Q: What does PW91 give for ordered Ba0.5Sr0.5RuO3 in Amm2?
A: The DOS within ~0.2 eV of EF is 0.648 states/eV per atom.

Task: estimate the PET-OMAD-S (machine-learned potential) result for CdAgCu2 in P4/mmm.
Answer: mean atomic volume 14.7 Å³/atom

Task: estimate the DFT (PBEsol) result for SrSi2 in P-3m1.
Answer: crystal density 3.478 g/cm³, average distance from each atom to its closest neighbor 2.653 Å, lattice constant a 3.966 Å, c 5.039 Å and ⟨dNN⟩ (Sr site, 6-fold coordination) 3.133 Å
Measurements on SrSi2 (phase not stated) find a density of 3.35 g/cm³ (cubic).

Q: What does DFT-LDA give for Sn2CuCo in P-6m2?
A: The DOS within ~0.2 eV of EF is 0.781 states/eV per atom.